Within DFT (PBE), antiperovskite Gd3AlC is found to have a density of states within about 0.2 eV of the Fermi level of 0.477 states/eV per atom, a spin polarisation near the Fermi level of -13.99 % and a largest spin moment on one atom of 6.821 μB. ZrWTe8 in P422 was studied in DFT (PBEsol), where its density of states within about 0.2 eV of the Fermi level equals 0.305 states/eV per atom. Pb2TiNbO6 in P4/mmm was studied in WC, where its density of states within about 0.2 eV of the Fermi level equals 0.237 states/eV per atom. Within PW91, diamond cubic Pb is found to have a density of states within about 0.2 eV of the Fermi level of 0.301 states/eV per atom and a mean Fermi velocity of 7.716 10⁵ m/s. Ta2Nb3C5 in P-6m2 was studied in DFT (PBEsol), where its density of states within about 0.2 eV of the Fermi level equals 0.789 states/eV per atom. A sheet of GaAs was studied in DFT (PBE) (remark: doubtful), where its density of states within about 0.2 eV of the Fermi level equals 0.097 states/eV per atom. ZrWSiN in R3m was studied in DFT-LDA, where its density of states within about 0.2 eV of the Fermi level equals 0.619 states/eV per atom and its mean Fermi velocity equals 3.521 10⁵ m/s. Within DFT (PBE), PdAg4Cd2In in R-3m, no. 166 (at a pressure of 4.5 GPa) is found to have a density of states within about 0.2 eV of the Fermi level of 0.278 states/eV per atom.